DFT results

| Crystal | Space group | Functional | Remark | Volume [Å³/atom] |
|---|---|---|---|---|
| GeSiW | I4mm | DFT-PBE | - | 14.6 |
| ordered Mg0.75Zn0.25O | P4/mmm | DFT-PBE | - | 9.7 |
| O6Pb2SnZr | Pmm2 | DFT-PBE | - | 14.8 |
| GeLi4O6Si | Cm | DFT-PBEsol | - | 10.2 |
| Cs2FI | P4/mbm | PET-MAD-S 1.6 (machine-learned potential) | - | 40.9 |
| zinc-blende CSn | - | PBEsol+D3(BJ) | - | 16.0 |
| AlGa2N3 | Cmc2_1 | WC | - | 11.2 |
| zinc-blende GdO | - | DFT-PBE | not the ground state | 19.6 |